crystal	space group	functional	result
Hf2FePt9	P4/mmm	r2SCAN meta-GGA	average atomic basin volume of hafnium from Bader analysis 11.2 Å^3; average atomic basin volume of iron from Bader analysis 9.9 Å^3; average atomic basin volume of platinum from Bader analysis 17.2 Å^3
TaV5W4	P4/mmm	r2SCAN meta-GGA	average atomic basin volume of tantalum from Bader analysis 18.2 Å^3; average atomic basin volume of vanadium from Bader analysis 10.6 Å^3; average atomic basin volume of tungsten from Bader analysis 18.9 Å^3
LaAgBiO	P4/nmm	r2SCAN meta-GGA	average atomic basin volume of lanthanum from Bader analysis 21.2 Å^3; average atomic basin volume of silver from Bader analysis 20.9 Å^3; average atomic basin volume of bismuth from Bader analysis 37.9 Å^3; average atomic basin volume of oxygen from Bader analysis 14.0 Å^3
K3Li2F6	Fmmm	r2SCAN meta-GGA	average atomic basin volume of potassium from Bader analysis 18.3 Å^3; average atomic basin volume of lithium from Bader analysis 2.9 Å^3; average atomic basin volume of fluorine from Bader analysis 15.8 Å^3